Computed values

Formula; Symmetry; System; Method; Result
tetragonal ThIr2Si2; P4/nmm, tetragonal; +3% (001) biaxial strain, out-of-plane dimension fixed; rev-vdW-DF2; DOS near E_F (about ±0.2 eV) 0.523 states/eV per atom
Ru2Rh; Cmcm; -2% biaxial strain in the (100) plane; r2SCAN; "DOS near E_F (about ±0.2 eV) 0.790 states/eV per atom; elastic strain energy 23.81 meV/atom; mean in-plane stress σ_∥ (positive = tensile) -14.14 GPa"
K4Sb3Br3; Cm; -; PBE; DOS near E_F (about ±0.2 eV) 0.418 states/eV per atom
WMoN2; Pmm2; -0.75% uniaxial strain along [100]; r2SCAN; "DOS near E_F (about ±0.2 eV) 0.504 states/eV per atom; Fermi-surface average of v_F 5.598 10⁵ m/s; elastic strain energy 1.040 meV/atom; axial stress under uniaxial loading (tensile positive) -4.226 GPa"